Within rev-vdW-DF2, RuOF₄* dissociation to RuF₄* + O* on F/Ru(0001) with 11.8 F atoms/nm² (surface cell area 1.02 nm²) (remark: this method missed its lab check on clean surfaces' barriers; it binds differently on the clean surface) is found to have a ΔEa,app (covered − clean), with gas-phase reference states of 5.48 eV.
the reaction Rh(acac)(cod)* → Rh(cod)* + acac* on Rh(111) precovered with 10.2 Si per nm² (1.57 nm² cell, acac: acetylacetonate, cod: 1,5-cyclooctadiene) was studied in optB88-vdW//rev-vdW-DF2 (remark: the same calculation in rev-vdW-DF2 missed its lab check on clean surfaces' barriers; only an estimate, as no saddle converged; it binds differently on the clean surface; the clean surface's value is doubtful), where its ΔEa,app (covered − clean), with gas-phase reference states equals -1.14 eV.
the loss of one O atom from adsorbed MoO₂F₂ to the Mo(110) surface, leaving MoOF₂* and O*, at a NH precoverage of 10.7 per nm² (surface cell area 1.12 nm²) was studied in RPBE//rev-vdW-DF2 (remark: the barrier may be too high, as the path starts above the reactants' lowest state; the saddle has no imaginary mode on a rigid slab; the layer rearranges into a higher form than its reference, and a lower one may exist; the clean surface was searched harder than the layer; the saddle is mainly another motion than the bond's breaking), where its ΔEa,app (covered − clean), with gas-phase reference states equals 2.19 eV.